Computed values

Crystal & Case & Method & Remark & Lowest segregation energy, referenced to a substitutional site in bulk W (negative values favour segregation) [eV] \\
\hline
bcc W Σ3 (111)[1-10] symmetric tilt grain boundary containing Al solute & one solute per 0.70 nm² of boundary area & DFT-PBEsol & the same calculation in r2SCAN missed its lab check & -0.31 \\